crystal & symmetry & system & theory & remark & result \\
\hline
monoclinic Sr$_{2}$GaNbO$_{6}$ & C2/m & - & r²SCAN & - & vibrational contribution to the free energy at 50 K 59 meV atom⁻¹; vibrational contribution to the free energy at 100 K 58 meV atom⁻¹; vibrational contribution to the free energy at 200 K 47 meV atom⁻¹; vibrational contribution to the free energy at 298 K 28 meV atom⁻¹; vibrational contribution to the free energy at 600 K -67 meV atom⁻¹; vibrational contribution to the free energy at 1000 K -249 meV atom⁻¹ \\
trigonal CaMg$_{2}$SbAs & P3m1 & conduction electrons & r2SCAN with spin–orbit coupling & - & absolute Seebeck coefficient S(T = 900 K) at doping level N = 1e+18 cm⁻³ -677 μV K⁻¹; absolute Seebeck coefficient S(T = 900 K) at doping level N = 1e+19 cm⁻³ -483 μV K⁻¹; absolute Seebeck coefficient S(T = 900 K) at doping level N = 1e+20 cm⁻³ -287 μV K⁻¹; absolute Seebeck coefficient S(T = 900 K) at doping level N = 1e+21 cm⁻³ -109 μV K⁻¹ \\
triclinic Li$_{3}$AlMo$_{2}$O$_{6}$(AsO$_{4}$)$_{2}$ & P-1 & conduction electrons & HSE06 with spin–orbit coupling & - & absolute Seebeck coefficient S(T = 900 K) at doping level N = 1e+18 cm⁻³ -794 μV K⁻¹; absolute Seebeck coefficient S(T = 900 K) at doping level N = 1e+19 cm⁻³ -595 μV K⁻¹; absolute Seebeck coefficient S(T = 900 K) at doping level N = 1e+20 cm⁻³ -397 μV K⁻¹; absolute Seebeck coefficient S(T = 900 K) at doping level N = 1e+21 cm⁻³ -198 μV K⁻¹ \\
orthorhombic BaTi$_{2}$O$_{5}$ & Pnma & positive charge carriers (holes) & r2SCAN with spin–orbit coupling & The holes are so heavy that they may hop rather than move in bands, which the calculation assumes & absolute Seebeck coefficient S(T = 600 K) at doping level N = 1e+18 cm⁻³ 813 μV K⁻¹; absolute Seebeck coefficient S(T = 600 K) at doping level N = 1e+19 cm⁻³ 614 μV K⁻¹; absolute Seebeck coefficient S(T = 600 K) at doping level N = 1e+20 cm⁻³ 416 μV K⁻¹; absolute Seebeck coefficient S(T = 600 K) at doping level N = 1e+21 cm⁻³ 215 μV K⁻¹ \\
tetragonal NaLiS & P4/nmm & positive charge carriers (holes) & HSE06 with spin–orbit coupling & - & absolute Seebeck coefficient S(T = 300 K) at doping level N = 1e+18 cm⁻³ 657 μV K⁻¹; absolute Seebeck coefficient S(T = 300 K) at doping level N = 1e+19 cm⁻³ 460 μV K⁻¹; absolute Seebeck coefficient S(T = 300 K) at doping level N = 1e+20 cm⁻³ 269 μV K⁻¹; absolute Seebeck coefficient S(T = 300 K) at doping level N = 1e+21 cm⁻³ 108 μV K⁻¹ \\
triclinic MnGa$_{2}$SeS$_{3}$ & P1 & 600 K & r²SCAN & - & median heat-carrier MFP 53 nm; median group velocity of heat-carrying phonons 2.5 km s⁻¹; median phonon lifetime (heat-carrying modes) 20 ps \\
Zr6Bi2P & P-62m & - & PBEsol with spin–orbit coupling & - & superconducting transition temperature for μ* = 0.10 4.0 K; superconducting transition temperature for μ* = 0.16 1.8 K \\
orthorhombic BiAsS$_{3}$ & Pnma & - & HSE06 with spin–orbit coupling & - & intrinsic carrier concentration at 900 K 7.3e+16 cm^-3 \\